Mn substituting for Cu at the Σ5 (310)[001] symmetric tilt grain boundary in θ-CuAl2, 2.2 at/nm² of solute by DFT (r2SCAN) (remark: may include another fault beside the boundary; the solute's site lies off the boundary plane; the functionals differ on the solute's moment) => magnetic moment of the Mn solute 2.51 μB
manganese at a Σ7 (321)[1̄11] symmetrical tilt grain boundary in body-centered cubic molybdenum, substitutional at Mo site, 5.38 solute atoms/nm² by DFT-PBEsol (remark: the solute changed the boundary's structure; the functionals differ on the solute's moment) => magnetic moment of the Mn solute 0.93 μB